monoclinic LiCoVSiO6 (space group C2, #5), gap: HSE06, wavelength: 589, thickness: 500
functional: an independent-particle absorption spectrum (r²SCAN+U, shifted to HSE06's gap)
calculated height of the onset of absorption above the band gap: 0.06 eV
refractive index at 589 nm: 2.05
birefringence at 589 nm: 0.086

rhombohedral Na2MgIn2S5 (space group R3m, #160), gap: HSE06, wavelength: 589, thickness: 500
functional: an independent-particle absorption spectrum (r²SCAN+rVV10, shifted to HSE06's gap)
calculated height of the onset of absorption above the band gap: 1.53 eV
refractive index at 589 nm: 2.46
birefringence at 589 nm: 0.035

cubic CaLu2O4 (space group Fd-3m, #227), gap: HSE06, wavelength: 589, thickness: 500
functional: an independent-particle absorption spectrum (r²SCAN, shifted to HSE06's gap)
calculated height of the onset of absorption above the band gap: 0.10 eV
spread of the onset of absorption between polarisations: 0.00 eV
absorption coefficient at 589 nm: 0.00 per μm
limiting solar efficiency of a film 500 nm thick: 0.0 %
refractive index at 589 nm: 1.89
birefringence at 589 nm: 0.000

triclinic Ca2HgTeO6 (space group P-1, #2), gap: HSE06, wavelength: 589, thickness: 500
functional: an independent-particle absorption spectrum (r²SCAN, shifted to HSE06's gap)
calculated height of the onset of absorption above the band gap: 0.95 eV
spread of the onset of absorption between polarisations: 0.07 eV
absorption coefficient at 589 nm: 0.00 per μm
limiting solar efficiency of a film 500 nm thick: 0.7 %
refractive index at 589 nm: 2.04
birefringence at 589 nm: 0.126

KAsO3 (space group Pbcn), gap: G0W0, wavelength: 589, thickness: 500
functional: an independent-particle absorption spectrum (r²SCAN, shifted to G0W0's gap)
calculated height of the onset of absorption above the band gap: 0.02 eV

monoclinic LiCoFeO3 (space group C2/m, #12), gap: HSE06, wavelength: 589, thickness: 500
functional: an independent-particle absorption spectrum (r²SCAN+U, shifted to HSE06's gap)
calculated height of the onset of absorption above the band gap: 0.61 eV
spread of the onset of absorption between polarisations: 0.10 eV
absorption coefficient at 589 nm: 0.00 per μm
limiting solar efficiency of a film 500 nm thick: 2.6 %
refractive index at 589 nm: 2.31
birefringence at 589 nm: 0.104

spinel CdIn2Se4 (space group Fd-3m, #227), gap: G0W0, wavelength: 589, thickness: 500
functional: an independent-particle absorption spectrum (r²SCAN+rVV10, shifted to G0W0's gap)
calculated height of the onset of absorption above the band gap: 0.36 eV
refractive index at 589 nm: 3.03
birefringence at 589 nm: 0.000

monoclinic Hg2CdO2 (space group C2/m, #12), gap: HSE06, wavelength: 589, thickness: 500
functional: an independent-particle absorption spectrum (r²SCAN, shifted to HSE06's gap)
calculated height of the onset of absorption above the band gap: 0.56 eV
spread of the onset of absorption between polarisations: 0.12 eV
absorption coefficient at 589 nm: 0.34 per μm
limiting solar efficiency of a film 500 nm thick: 14.4 %
refractive index at 589 nm: 3.03
birefringence at 589 nm: 0.796

LiH6AsO6 (space group P3), gap: HSE06, wavelength: 589, thickness: 500
functional: an independent-particle absorption spectrum (r²SCAN+rVV10, shifted to HSE06's gap)
calculated height of the onset of absorption above the band gap: 0.47 eV
spread of the onset of absorption between polarisations: 0.14 eV
absorption coefficient at 589 nm: 0.00 per μm
limiting solar efficiency of a film 500 nm thick: 0.0 %
refractive index at 589 nm: 1.67
birefringence at 589 nm: 0.025

orthorhombic BaAlF5 (space group P2_12_12_1, #19), gap: HSE06, wavelength: 589, thickness: 500
functional: an independent-particle absorption spectrum (r²SCAN, shifted to HSE06's gap)
calculated height of the onset of absorption above the band gap: 0.16 eV
spread of the onset of absorption between polarisations: 0.25 eV
absorption coefficient at 589 nm: 0.00 per μm
limiting solar efficiency of a film 500 nm thick: 0.0 %
refractive index at 589 nm: 1.48
birefringence at 589 nm: 0.009

rhombohedral Bi2MgSe4 (space group R-3m, #166), gap: HSE06, wavelength: 589, thickness: 500
functional: an independent-particle absorption spectrum (r²SCAN+rVV10, shifted to HSE06's gap)
calculated height of the onset of absorption above the band gap: 0.57 eV
spread of the onset of absorption between polarisations: 0.49 eV
absorption coefficient at 589 nm: 6.42 per μm
limiting solar efficiency of a film 500 nm thick: 21.3 %

triclinic Li3Mn2O5 (space group P-1, #2), gap: HSE06, wavelength: 589, thickness: 500
functional: an independent-particle absorption spectrum (r²SCAN+U, shifted to HSE06's gap)
calculated height of the onset of absorption above the band gap: 0.46 eV
spread of the onset of absorption between polarisations: 0.28 eV
absorption coefficient at 589 nm: 0.00 per μm
limiting solar efficiency of a film 500 nm thick: 12.0 %
refractive index at 589 nm: 2.48
birefringence at 589 nm: 0.455

NaCa4As3 (space group P1), gap: HSE06, wavelength: 589, thickness: 500
functional: an independent-particle absorption spectrum (r²SCAN, shifted to HSE06's gap)
calculated height of the onset of absorption above the band gap: 0.10 eV
refractive index at 589 nm: 3.30
birefringence at 589 nm: 0.144

zinc-blende CdTe (space group F-43m, #216), gap: HSE06, wavelength: 589, thickness: 500
functional: an independent-particle absorption spectrum (r²SCAN+rVV10, shifted to HSE06's gap)
calculated height of the onset of absorption above the band gap: 0.03 eV
spread of the onset of absorption between polarisations: 0.00 eV
absorption coefficient at 589 nm: 4.91 per μm
limiting solar efficiency of a film 500 nm thick: 29.1 %
refractive index at 589 nm: 2.99
birefringence at 589 nm: 0.000
expt.: refractive index 2.74 (at 1550 nm)

orthorhombic Rb2O2 (space group Immm, #71), gap: G0W0, wavelength: 589, thickness: 500
functional: an independent-particle absorption spectrum (r²SCAN+rVV10, shifted to G0W0's gap)
calculated height of the onset of absorption above the band gap: 0.44 eV
spread of the onset of absorption between polarisations: 0.54 eV
absorption coefficient at 589 nm: 0.00 per μm
limiting solar efficiency of a film 500 nm thick: 0.0 %
refractive index at 589 nm: 1.59
birefringence at 589 nm: 0.117

Y2Cu2SeS3 (space group P-1), gap: HSE06, wavelength: 589, thickness: 500
functional: an independent-particle absorption spectrum (r²SCAN+D4, shifted to HSE06's gap)
calculated height of the onset of absorption above the band gap: 0.07 eV
spread of the onset of absorption between polarisations: 0.63 eV
absorption coefficient at 589 nm: 2.17 per μm
limiting solar efficiency of a film 500 nm thick: 21.5 %
refractive index at 589 nm: 3.24
birefringence at 589 nm: 0.235

monoclinic Ag2In2GeS6 (space group Cc, #9), gap: G0W0, wavelength: 589, thickness: 500
functional: an independent-particle absorption spectrum (r²SCAN+rVV10, shifted to G0W0's gap)
calculated height of the onset of absorption above the band gap: 0.25 eV
refractive index at 589 nm: 2.58
birefringence at 589 nm: 0.049

hexagonal Si (space group P6_122, #178), gap: HSE06, wavelength: 589, thickness: 500
functional: an independent-particle absorption spectrum (r²SCAN, shifted to HSE06's gap)
calculated height of the onset of absorption above the band gap: 0.68 eV
spread of the onset of absorption between polarisations: 0.06 eV
absorption coefficient at 589 nm: 0.00 per μm
limiting solar efficiency of a film 500 nm thick: 6.3 %
refractive index at 589 nm: 3.54
birefringence at 589 nm: 0.031
expt.: Si (Fd-3m): refractive index 3.5 (at 1300 nm)

orthorhombic ordered HgI1.5Br0.5 (space group Pmm2, #25), gap: HSE06, wavelength: 589, thickness: 500
functional: an independent-particle absorption spectrum (r²SCAN+D3, shifted to HSE06's gap)
calculated height of the onset of absorption above the band gap: 0.10 eV
spread of the onset of absorption between polarisations: 0.45 eV
absorption coefficient at 589 nm: 1.52 per μm
limiting solar efficiency of a film 500 nm thick: 20.3 %

monoclinic Hf2Br6Cl (space group C2, #5), gap: HSE06, wavelength: 589, thickness: 500
functional: an independent-particle absorption spectrum (r²SCAN+rVV10, shifted to HSE06's gap)
calculated height of the onset of absorption above the band gap: 0.06 eV
absorption coefficient at 589 nm: 4.16 per μm
limiting solar efficiency of a film 500 nm thick: 24.1 %
refractive index at 589 nm: 2.21
birefringence at 589 nm: 0.490

K2P2S6 (space group Immm), gap: HSE06, wavelength: 589, thickness: 500
functional: an independent-particle absorption spectrum (r²SCAN+rVV10, shifted to HSE06's gap)
calculated height of the onset of absorption above the band gap: 0.28 eV
spread of the onset of absorption between polarisations: 0.37 eV
absorption coefficient at 589 nm: 0.00 per μm
limiting solar efficiency of a film 500 nm thick: 6.1 %
refractive index at 589 nm: 2.21
birefringence at 589 nm: 0.259

monoclinic MnV2O6, gap: HSE06, wavelength: 589, thickness: 500
functional: an independent-particle absorption spectrum (r²SCAN+U, shifted to HSE06's gap)
calculated height of the onset of absorption above the band gap: 0.17 eV
spread of the onset of absorption between polarisations: 0.11 eV
absorption coefficient at 589 nm: 0.00 per μm
limiting solar efficiency of a film 500 nm thick: 13.9 %
refractive index at 589 nm: 2.69
birefringence at 589 nm: 0.399

hexagonal MnPO3F (space group P6_3mc, #186), gap: HSE06, wavelength: 589, thickness: 500
functional: an independent-particle absorption spectrum (r²SCAN+rVV10, shifted to HSE06's gap)
calculated height of the onset of absorption above the band gap: 0.05 eV
refractive index at 589 nm: 1.63
birefringence at 589 nm: 0.002

KCuHfSe3 (space group Cmcm), gap: HSE06, wavelength: 589, thickness: 500
functional: an independent-particle absorption spectrum (r²SCAN+rVV10, shifted to HSE06's gap)
calculated height of the onset of absorption above the band gap: 0.08 eV
absorption coefficient at 589 nm: 3.83 per μm
limiting solar efficiency of a film 500 nm thick: 29.3 %
refractive index at 589 nm: 3.15
birefringence at 589 nm: 0.759